Simulation summary

r2SCAN+rVV10 run on film of α-NaFeO2-type KBiS2(10-14) on SiC(110) (F-43m) finished: work of interfacial separation = 1.41 J m⁻², d_min (film–substrate) = 2.18 Å, interface dipole barrier = -2.42 eV